We ran r2SCAN+rVV10 on KNaPdC2 in No. 164 and found that its ρ_calc is 3.05 g/cc, its formation energy with respect to competing phases is 82 meV per atom and its cohesive energy is 4.36 eV atom⁻¹.
We ran DFT (r2SCAN) on CaAuSn in No. 216 and found that its ρ_calc is 7.57 g/cc, its formation energy with respect to competing phases is 89 meV per atom, its cohesive energy is 3.63 eV atom⁻¹ and its DOS(EF) is 0.69 per eV per atom.
When FeVO3 in No. 12 is calculated with DFT (r2SCAN), the ρ_calc is 5.04 g/cc, the cohesive energy is 5.72 eV atom⁻¹ and the DOS(EF) is 0.405 per eV per atom.
When Lu2ThO4F2 in No. 164 is calculated with DFT (r2SCAN), the ρ_calc is 9.47 g/cc, the formation energy with respect to competing phases is 38 meV per atom and the cohesive energy is 7.17 eV atom⁻¹.